Computed values

gaseous Mo(NCMe)2⁺, sextet, rearranged, cation of: bis(acetonitrile)molybdenum | ωB97X-D3(BJ) | Hirshfeld charge q(Mo) 0.45 e | net Hirshfeld spin population at the Mo site 4.65